Computed values

compound	system	theory	remark	result
gas-phase dissociative ionization e⁻ + CH2=C=O → CHCO⁺ + H + 2 e⁻	parent molecule: ketene	PBE0-D3(BJ)//ωB97X-D3(BJ)	-	thermodynamic energy threshold E_thr at 0 K 14.24 eV
polar orthorhombic (Pca21) HfO2 with Si on 3.12% of the cation sites and uncompensated vacancies on 1.56% of the O sites	stress-free, one quasi-random Hf31SiO63 cell, single domain, axis 1 the long one and 3 along the polarization as counted from fluorite	r²SCAN	not checked against measurements	33 component of the piezoelectric strain tensor d -2.2 pm/V; 31 component of the piezoelectric strain tensor d -3.8 pm/V; 32 component of the piezoelectric strain tensor d -0.9 pm/V; 15 component of the piezoelectric strain tensor d -4.0 pm/V; 24 component of the piezoelectric strain tensor d 10.5 pm/V; effective piezoelectric coefficient d33,f of a clamped film along c -3.52 pm/V